Simulation summary

Crystal  System  Method  Remark  Free-surface segregation energy from a substitutional site in bulk Ru (negative if bound) (solute at its most stable site on either fracture surface) [eV]
Cl solute at the (11$\bar{2}$4)[1$\bar{1}$00] symmetrical tilt grain boundary in hcp Ru  1 solute atom per 0.65 nm²  r²SCAN  not checked against measurements; the host has moments that may be an artifact  -6.70